DFT results

At the DFT (PBEsol) level, a neutral Ge vacancy (site 4 of 6) in SnGe6C (P3m1) (32-atom cell) shows an average outward relaxation of the first-neighbor shell around the defect of -0.421 angstrom and a greatest distance moved by any host atom of 0.457 angstrom.

According to r2SCAN+rVV10, the Mo_Se (q = 0) defect in MoSSe (P-6m2) (supercell of 24 atoms) has an average outward relaxation of the first-neighbor shell around the defect of -0.059 angstrom and a greatest distance moved by any host atom of 0.070 angstrom.

At the DFT (PBEsol) level, the V_Se (q = 0) defect (next to 3 Cd and 1 Zn) in ordered Cd0.25Zn0.75S0.5Se0.5 (P3m1) (supercell of 32 atoms) shows an average outward relaxation of the first-neighbor shell around the defect of -0.266 angstrom and a greatest distance moved by any host atom of 0.554 angstrom.

At the r2SCAN+D3(BJ) level, the V_As (q = 0) defect in NaBiAsBr (R3m) (supercell of 28 atoms) shows an average outward relaxation of the first-neighbor shell around the defect of -0.070 angstrom and a greatest distance moved by any host atom of 0.211 angstrom.

At the PBE+D3(BJ) level, a neutral Hf vacancy (site 1 of 3) in Hf3NbS8 (P2/m) (24-atom cell) shows an average outward relaxation of the first-neighbor shell around the defect of 0.002 angstrom and a greatest distance moved by any host atom of 0.214 angstrom.

According to DFT (PBEsol), the Si_S (q = 0) defect in Co3SeSi2S (R3m) (supercell of 28 atoms) has an average outward relaxation of the first-neighbor shell around the defect of 0.026 angstrom and a greatest distance moved by any host atom of 0.128 angstrom.

At the DFT (PBE) level, the Mg_Cd (q = 0) defect in ordered Mg0.5Cd0.25Zn0.25O (P4/mmm) (supercell of 32 atoms) shows an average outward relaxation of the first-neighbor shell around the defect of -0.121 angstrom and a greatest distance moved by any host atom of 0.122 angstrom.

At the DFT-LDA level, the Al_As (q = 0) defect (site 2 of 2) in ordered Al0.5Ga0.5As0.5Sb0.5 (Pm) (supercell of 32 atoms) shows an average outward relaxation of the first-neighbor shell around the defect of 0.011 angstrom and a greatest distance moved by any host atom of 0.101 angstrom.

According to PBE+D3(BJ), the V_Hf (q = 0) defect (next to 3 Se and 3 Te) in ordered HfSe0.5Te1.5 (P3m1) (supercell of 24 atoms) has an average outward relaxation of the first-neighbor shell around the defect of 0.136 angstrom and a greatest distance moved by any host atom of 1.817 angstrom.

According to DFT (r2SCAN), a neutral Sb-on-Ga antisite (site 1 of 2) in InGa3Sb4 (P-4m2) (32-atom cell) has an average outward relaxation of the first-neighbor shell around the defect of 0.251 angstrom and a greatest distance moved by any host atom of 0.279 angstrom.

At the DFT (PBEsol) level, the V_C (q = 0) defect (site 1 of 6) in C3Si2 (R3m) (supercell of 40 atoms) shows an average outward relaxation of the first-neighbor shell around the defect of 0.006 angstrom and a greatest distance moved by any host atom of 0.091 angstrom.

According to DFT (PBEsol), a neutral Sb vacancy in Ti3Sb (Pm-3n) (32-atom cell) has an average outward relaxation of the first-neighbor shell around the defect of -0.014 angstrom and a greatest distance moved by any host atom of 0.036 angstrom.